Computed values

compound & symmetry & system & measured & functional & remark & result \\
\hline
BaPbFeBiO6 & F-43m, No. 216 & spins ferromagnetic & - & LDA & doubtful & density of states within about 0.4 eV of the Fermi level 0.171 states/eV per atom; spin polarisation near the Fermi level -59.70 % \\
rutile TiO2 & P42/mnm, No. 136 & - & smallest direct gap = 3.2 eV (rutile) & LDA & - & calculated smallest direct gap 1.767 eV \\
ordered Mg0.75Zn0.25O & P4/mmm, No. 123 & at 5 GPa & - & LDA & - & calculated smallest direct gap 4.047 eV \\
Cd3S2Se & P3m1, No. 156 & +1.5% biaxial strain in the (0001) plane & - & PBE0@PBE & - & calculated smallest direct gap 2.213 eV \\
SrHfS3 & P3m1 & - & - & GGA-PBE & - & mean electron effective mass 0.90 electron masses \\
ordered AlAs0.875Sb0.125 & Pm, No. 6 & +2.4% uniaxial strain along [010] & - & HSEsol & - & calculated smallest direct gap 1.836 eV \\
HfTa2C3 & C2/m, No. 12 & - & - & GGA-PBE & - & formation energy -0.8 eV per atom \\
SrHfO2 & R3m & - & - & vdW-DF-C09 & - & calculated smallest direct gap 0.619 eV \\
GaAl3P3As & R3m & - & - & r2SCAN+D3(BJ) & - & hole mass (harmonic mean over directions) 0.322 m_e \\
BaZnSeTe & R3m, No. 160 & - & - & GGA-PBEsol & - & volume 29 Å³ per atom \\
Eu3Ru6Al2 & Im-3m & - & - & PBE+U & - & net magnetic moment 2.1 μB per atom \\
Ta2O5 & Pmmn, No. 59 & - & - & GGA-PBE & - & mean electron effective mass 0.47 electron masses \\
Mn2PtPd5 & P4/mmm, No. 123 & -0.8% biaxial strain in the (110) plane & - & PET-OMat-S (machine-learned potential) & - & volume 15 Å³ per atom \\
Ti3Mo4 & C2/m, No. 12 & - & - & r²SCAN & - & volume 16 Å³ per atom \\
Cd3Y2In3 & P-6m2, No. 187 & - & - & PW91 & - & density of states within about 0.2 eV of the Fermi level 0.555 states/eV per atom \\
GeS2 & Pa-3, No. 205 & - & - & PET-MAD-S 1.6 (machine-learned potential) & without LO-TO splitting & highest zone-center phonon frequency 301 cm⁻¹ \\